Task: estimate the r2SCAN result for Sc6RuZn3 (P21/m).
Answer: ΔE_f -0.37 eV/atom

Q: What does r2SCAN give for CoVSc (Imma, No. 74)?
A: The ΔE_f is -0.11 eV/atom.

Q: What does r2SCAN give for FeMn3N (Cmmm, No. 65)?
A: The ΔE_f is -0.22 eV/atom.

Task: estimate the r2SCAN result for AgPdBa (C2/m, No. 12).
Answer: ΔE_f -0.40 eV/atom

Task: estimate the r²SCAN+rVV10 result for CdHgSe2 (R3m, No. 160).
Answer: ΔE_f -0.47 eV/atom

Task: estimate the r²SCAN+rVV10 result for Na3Nd2SmTe6 (C2/m).
Answer: ΔE_f -1.58 eV/atom

Task: estimate the r2SCAN result for InPd8Se2 (Cm, No. 8).
Answer: ΔE_f -0.28 eV/atom

Q: What does r2SCAN give for Ru3Nb13 (Amm2, No. 38)?
A: The ΔE_f is -0.17 eV/atom.

Task: estimate the r2SCAN result for Sr3Cu2As4 (C2/m).
Answer: ΔE_f -0.89 eV/atom

Task: estimate the r2SCAN result for CuNb2 (P4/nmm, No. 129).
Answer: ΔE_f 0.05 eV/atom

Task: estimate the r2SCAN result for AuMgY2 (P4/mmm, No. 123).
Answer: ΔE_f -0.51 eV/atom

Q: What does r²SCAN+rVV10 give for LiCs5As2 (P6_3/mmc, No. 194)?
A: The ΔE_f is -0.52 eV/atom.

Task: estimate the r2SCAN result for Ga3Mo2Ti4C3 (C2/c, No. 15).
Answer: ΔE_f -0.68 eV/atom

Task: estimate the r2SCAN result for Ti4LaSr2NaO12 (P-42m, No. 111).
Answer: ΔE_f -3.38 eV/atom

Q: What does r2SCAN give for GaRhZr (P6_3/mmc, No. 194)?
A: The ΔE_f is -0.82 eV/atom.

Q: What does r2SCAN give for SnCuNaO3 (Pnma, No. 62)?
A: The ΔE_f is -1.49 eV/atom.